{"formula": "amorphous In-Ga-Zn oxide (In:Ga:Zn = 1:3:6)", "case": "O atom (bonded to 1 Ga and 3 Zn; 2.96 Å from the defect) at an O vacancy holding one H (charge -1; as H on metal; the missing O was bonded to 1 In, 1 Ga and 1 Zn; nearest metals Ga at 2.1 Å, Zn at 2.3 Å, Zn at 3.1 Å, In at 3.4 Å and Zn at 3.5 Å)", "xc": "LAK on r²SCAN geometries", "remark": "such values missed their lab check; a learned potential made the glass; it may ionize in a larger cell; metals trap two of the electrons, and in HSE06 such forms are almost never as stable as charge +1", "¹⁷O C_Q [MHz]": -1.56}
{"formula": "Rh deposition on an Rh(211) substrate by thermal ALD with sequential exposures to Rh(CH₂CHCH₂)₃ and then H₂", "case": "doses: 10 Pa for 2 s then 100 Pa for 10 s, with 5 s purges", "xc": "a mean-field microkinetic model on r²SCAN+rVV10//rev-vdW-DF2 (worse than guessing on published processes)", "remark": "this model missed its lab check; every site acts as a step edge in the model; the precursor already loosens a ligand as it lands; the model has no sink for the precursor's carbon, so any that stays limits growth; the slab's lower magnetic state isn't used; self-limited growth", "net Rh growth per cycle at 100 °C [atoms/nm²]": 0.57, "net Rh growth per cycle at 200 °C [atoms/nm²]": 0.93, "net Rh growth per cycle at 300 °C [atoms/nm²]": 1.6, "net Rh growth per cycle at 400 °C [atoms/nm²]": 1.7}